crystal, case, method, remark, result
α-cristobalite SiO2(101) with 4.9 single silanols per nm², "band of the rock of CH3 bonded to C (mixed with the skeletal bend at N bonded to two C and Hf; Hf-N stretch of N bonded to two C and Hf; the 6th highest in wavenumber of 7 such; one mode per cell) at the reacting site after the step O-H* + Hf(NEt2)4 → O-Hf(NEt2)3* + HNEt2, 1.6 nm² cell", DFT-PBEsol, such values missed their lab check in r2SCAN+rVV10; the product may have lower forms, vibrational frequency in the harmonic approximation 548 cm⁻¹
interstitial H at the (101) twin boundary in monoclinic HfO2, "most stable site, charge -1, one solute atom per 0.82 nm²", DFT-r2SCAN, no finite-size charge correction, d_min(H-Hf) at the H solute 2.02 Å; d_min(H-O) at the H solute 2.19 Å; Bader charge of solute H -0.55 e; Voronoi cell volume of the H solute 9.7 Å³